First-principles data

| Compound | Space group | Case | Method | V/N [A^3/atom] |
|---|---|---|---|---|
| Sb4Te | R-3m | - | r2SCAN+D4 | 31 |
| Ti8N8H | F-43m | NSP calculation | r2SCAN | 9 |
| Cs7BaPd12S16 | Cm | - | r2SCAN | 26 |
| La2Cr2Co12Si3 | R-3m | - | r2SCAN | 13 |
| Be2AlSbTe2 | P63mc | - | r2SCAN+rVV10 | 25 |
| BaSrBiInO6 | Pc | - | r2SCAN | 15 |
| La16Au24Al7At | Cm | - | r2SCAN | 24 |
| Cu4Mg4NiO9 | Imm2 | - | HSE06 | 10 |